Computed values

| formula | symmetry | theory | result |
|---|---|---|---|
| NiMo2O4 | Cc | r2SCAN+U | density 6.28 g/cm³; energy above competing phases 104 meV/atom |
| Fe11O16 | P-4m2, no. 115 | r2SCAN+U | density 4.84 g/cm³; energy above competing phases 80 meV/atom; states at Fermi level 0.09 per eV per atom |